Simulation summary

Within HSE12s, face-centered cubic Pt(311) (4.7 Å thick layer) is found to have a WF of 5.99 eV. Experimentally, Pt (Fm-3m) has a work function of 5.4 eV (approximate). The (11-20) surface of PdCuSn2 [P-3m1] (8.2 Å film) was studied in N12, where its WF equals 4.06 eV. hexagonal FrSnAs(10-10) [P63mc] (14.6 Å thick layer) was studied in PBEsol, where its WF equals 2.99 eV. orthorhombic NiSbAs(110) [Pmn21] (8.9 Å thick layer) was studied in WC, where its WF equals 4.65 eV.